DFT results

Crystal & Symmetry & Functional & Remark & Result \\
\hline
rhombohedral LuVN$_{2}$ & R-3m, rhombohedral & r2SCAN & - & largest atomic moment 1.30 μB; magnetisation 0.00 T; size of the spin polarisation at Fermi level 0.00 %; lead of parallel spins over the best other order -92 meV per magnetic atom \\
copper(II) metaborate & P$\bar{1}$ & r2SCAN+U & - & largest atomic moment 0.73 μB; magnetisation 0.00 T; lead of parallel spins over the best other order -8 meV per magnetic atom \\
tetragonal FeGa$_{2}$Sn & P4/mmm, tetragonal & r2SCAN & the magnetic order is undecided & largest atomic moment 2.72 μB; magnetisation 0.38 T; size of the spin polarisation at Fermi level 6 %; lead of parallel spins over the best other order 1 meV per magnetic atom \\
Cr2SiO4 & P42/mcm & r2SCAN+U & - & largest atomic moment 2.92 μB; magnetisation 0.00 T; lead of parallel spins over the best other order -233 meV per magnetic atom \\
tetragonal BaMn$_{4}$As$_{2}$Te$_{2}$ & I4/mmm, tetragonal & r2SCAN+rVV10 & - & largest atomic moment 3.98 μB; magnetisation 0.00 T; lead of parallel spins over the best other order -428.5 meV per magnetic atom \\
trigonal LiY & P-3m1, trigonal & r2SCAN & - & largest atomic moment 0.08 μB; magnetisation 0.00 T; size of the spin polarisation at Fermi level 0.00 %; lead of parallel spins over the best other order -9 meV per magnetic atom \\
rhombohedral Ti$_{5}$VCrBi & R3m, rhombohedral & r2SCAN & - & largest atomic moment 2.12 μB; magnetisation 0.09 T; size of the spin polarisation at Fermi level 27 %; lead of parallel spins over the best other order -44 meV per magnetic atom \\
monoclinic LiYFe$_{2}$Zr$_{2}$N$_{6}$ & Cm, monoclinic & r2SCAN & - & largest atomic moment 3.30 μB; magnetisation 0.00 T; lead of parallel spins over the best other order -414 meV per magnetic atom \\
Ca3FeO5 & P63/mmc & r2SCAN & the magnetic order is undecided & largest atomic moment 2.88 μB; magnetisation 0.00 T \\
triclinic SnNb$_{2}$O$_{5}$ & P1, triclinic & r2SCAN+rVV10 & - & largest atomic moment 0.06 μB; magnetisation 0.00 T; size of the spin polarisation at Fermi level 65 %; lead of parallel spins over the best other order 7 meV per magnetic atom \\
orthorhombic Cu$_{4}$O & Imma, orthorhombic & r2SCAN & the magnetic order is undecided & largest atomic moment 0.58 μB; magnetisation 0.01 T; size of the spin polarisation at Fermi level 9 %; lead of parallel spins over the best other order -39 meV per magnetic atom \\
cubic PtAu$_{2}$CrO$_{6}$ & Pn-3, cubic & r2SCAN+U & the magnetic order is undecided & largest atomic moment 2.44 μB; magnetisation 0.00 T; lead of parallel spins over the best other order 0.0 meV per magnetic atom \\
TiRuO4 & I41/a & r2SCAN & - & largest atomic moment 0.99 μB; magnetisation 0.00 T; lead of parallel spins over the best other order -145 meV per magnetic atom \\
orthorhombic Ca$_{4}$NiO$_{5}$ & Pmma, orthorhombic & r2SCAN+U & the magnetic order is undecided & largest atomic moment 1.70 μB; magnetisation 0.00 T; lead of parallel spins over the best other order -7 meV per magnetic atom \\
monoclinic RuNb$_{2}$O$_{7}$ & P2$_{1}$, monoclinic & r2SCAN+rVV10 & - & largest atomic moment 1.07 μB; magnetisation 0.00 T; lead of parallel spins over the best other order -4 meV per magnetic atom \\
C14 NbMn$_{2}$ & - & r2SCAN & - & largest atomic moment 2.98 μB; magnetisation 0.00 T; size of the spin polarisation at Fermi level 0.00 % \\
Ni2N3O3F7 & Cm & r2SCAN+rVV10 & - & largest atomic moment 1.67 μB; magnetisation 0.00 T; lead of parallel spins over the best other order -88 meV per magnetic atom \\
monoclinic W$_{3}$SiN$_{5}$ & C2/m, monoclinic & r2SCAN & - & largest atomic moment 0.55 μB; magnetisation 0.00 T; size of the spin polarisation at Fermi level 0.00 %; lead of parallel spins over the best other order -76 meV per magnetic atom \\
triclinic Y$_{2}$PtP$_{2}$S & P1, triclinic & r2SCAN+rVV10 & the magnetic order is undecided & largest atomic moment 0.05 μB; magnetisation 0.01 T; size of the spin polarisation at Fermi level 36 % \\
tetragonal VRhGa$_{2}$ & P4/mmm, tetragonal & r2SCAN & - & largest atomic moment 2.00 μB; lead of parallel spins over the best other order -267 meV per magnetic atom \\
(H3O)Fe2O(AsF6)4F & Pmn21 & r2SCAN+U+rVV10 & - & largest atomic moment 3.77 μB; magnetisation 0.00 T; lead of parallel spins over the best other order -173 meV per magnetic atom \\
orthorhombic Nb$_{2}$VO$_{5}$ & Cmc2$_{1}$, orthorhombic & r2SCAN+U & - & largest atomic moment 2.14 μB; magnetisation 0.00 T; lead of parallel spins over the best other order -40 meV per magnetic atom \\
orthorhombic CaMn$_{2}$F$_{6}$ & Pbcn, orthorhombic & r2SCAN+U & - & largest atomic moment 4.19 μB; magnetisation 0.00 T; lead of parallel spins over the best other order -8 meV per magnetic atom \\
tetragonal YScV$_{2}$Ge$_{2}$ & I4mm, tetragonal & r2SCAN & - & largest atomic moment 1.95 μB; magnetisation 0.00 T; size of the spin polarisation at Fermi level 0.00 %; lead of parallel spins over the best other order -206 meV per magnetic atom \\
monoclinic Ca$_{3}$La$_{12}$Ni$_{5}$N$_{15}$ & P2, monoclinic & r2SCAN & the magnetic order is undecided & largest atomic moment 0.65 μB; magnetisation 0.06 T; size of the spin polarisation at Fermi level 81 %; lead of parallel spins over the best other order 2 meV per magnetic atom \\
FeMo2O4 & I41/amd & r2SCAN+U & - & largest atomic moment 3.37 μB; magnetisation 0.00 T; lead of parallel spins over the best other order -167 meV per magnetic atom \\
cubic ZrMnAu$_{2}$ & Fm-3m, cubic & r2SCAN & - & largest atomic moment 4.36 μB; magnetisation 0.00 T; size of the spin polarisation at Fermi level 0.00 %; lead of parallel spins over the best other order -12 meV per magnetic atom \\
orthorhombic LiMn$_{2}$Pd$_{3}$ & Pmma, orthorhombic & r2SCAN & - & largest atomic moment 4.12 μB; magnetisation 0.00 T; size of the spin polarisation at Fermi level 0.00 %; lead of parallel spins over the best other order -90 meV per magnetic atom \\
Cu3PdO4 & Cmmm & r2SCAN+U & the magnetic order is undecided & largest atomic moment 0.67 μB; magnetisation 0.00 T; lead of parallel spins over the best other order -23 meV per magnetic atom \\
Cu2Co3O4 & P1 & r2SCAN+U & - & largest atomic moment 2.48 μB; magnetisation 0.00 T; lead of parallel spins over the best other order -65 meV per magnetic atom \\
rhombohedral Ni$_{3}$Mo$_{2}$N$_{4}$ & R-3m, rhombohedral & r2SCAN & - & largest atomic moment 1.35 μB; lead of parallel spins over the best other order -54 meV per magnetic atom \\
tetragonal CrCoGa$_{4}$ & P4/mmm, tetragonal & r2SCAN & - & largest atomic moment 3.09 μB; magnetisation 0.00 T; size of the spin polarisation at Fermi level 0.00 %; lead of parallel spins over the best other order -93 meV per magnetic atom \\